PET-OMat-S (machine-learned potential) gives ordered Hf0.5Zr0.5MoN2 [P-6m2, No. 187] (+1% biaxial strain parallel to (0001)) an elastic strain energy of 3.828 meV/atom and a ⟨σ∥⟩ (tension positive) of 5.476 GPa. DFT (LDA) predicts that ordered SnCd3Se2.5Te1.5 [Pm, No. 6] (remark: doubtful: it includes the strain energy of another functional's geometry) has a heat of formation of -0.32 eV/atom.